When YbPd$_{3}$S$_{4}$ (space group Pm$\bar{3}$n) is calculated with r²SCAN, the formation energy is -1.00 eV/atom.
We ran GGA-PBEsol on CaGa$_{7}$ (space group Fm$\bar{3}$m) and found that its formation energy is -0.13 eV/atom.